PBEsol gives an iron substitutional on copper in fluorite-type Al₂Cu (1-in-8 replacement) an energy of substitution of 0.41 eV. PET-OMat-S (machine-learned potential) gives a zinc substitutional on cobalt in full-Heusler TiCo₂Sn (1-in-16 replacement) an energy of substitution of 1.33 eV. LAK gives Ge substituting for As (site 2 of 2) in Al4PAs3 [Pmm2] (1 in 12) (remark: doubtful: it includes the strain energy of another functional's geometry) an energy of substitution of 2.35 eV. PET-OMat-S (machine-learned potential) predicts that a phosphorus substitutional on carbon in wurtzite carborundum (1-in-18 replacement) has an energy of substitution of 1.58 eV. PBE predicts that an aluminum substitutional on zinc (site 3 of 4) in MgZn₂S₃ [No. 160] (1-in-16 replacement) has an energy of substitution of 0.94 eV. MACE-MPA-0 (machine-learned potential) predicts that S substituting for C (next to 3 Nb and 2 Ta) in TaNbC2 [P-6m2] (1 in 16) has an energy of substitution of 0.07 eV. PBE predicts that an arsenic substitutional on oxygen (next to 2 Ga) in InGaO₃ [No. 8] (1-in-18 replacement) has an energy of substitution of 4.33 eV. PET-OMAD-S (machine-learned potential) predicts that an antimony substitutional on molybdenum in TaMoO₄ [No. 187] (1-in-4 replacement) (remark: doubtful: it includes the strain energy of another functional's geometry) has an energy of substitution of 5.74 eV. PBE predicts that a mercury substitutional on indium in ordered Sc₀.₇₅In₀.₂₅N [No. 65] (1-in-4 replacement) (remark: doubtful: it includes the strain energy of another functional's geometry) has an energy of substitution of 3.10 eV. PBE gives a cadmium substitutional on calcium in CaPd₅ [No. 191] (1-in-6 replacement) (remark: doubtful: it includes the strain energy of another functional's geometry) an energy of substitution of 2.30 eV. PET-MAD-S 1.6 (machine-learned potential) predicts that Al substituting for Sn in SnSi2Ge3 [P3m1] (1 in 4) has an energy of substitution of -0.37 eV. PBE+D3(BJ) predicts that a sulfur substitutional on arsenic (site 1 of 4) in Ga₃PAs₂ [No. 8] (1-in-8 replacement) has an energy of substitution of 0.13 eV. MACE-MPA-0 (machine-learned potential) predicts that an aluminum substitutional on silicon (next to 2 Si, 3 Ti and 4 Zr) in ordered Zr₀.₅Ti₀.₅Si [No. 26] (1-in-16 replacement) has an energy of substitution of 0.94 eV. PET-OMat-S (machine-learned potential) predicts that a silver substitutional on silicon (site 2 of 2) in ordered Ge₀.₂₅Si₀.₇₅O₂ [No. 5] (1-in-6 replacement) has an energy of substitution of 11.12 eV. PBE predicts that Ni substituting for Pd in δ-Pd2Al3 [P-3m1] (1 in 12) has an energy of substitution of 0.51 eV. r²SCAN gives a chlorine substitutional on boron (next to 4 Hf and 2 Ta) in HfTaB₂ [No. 123] (1-in-16 replacement) (remark: doubtful) an energy of substitution of -1.03 eV.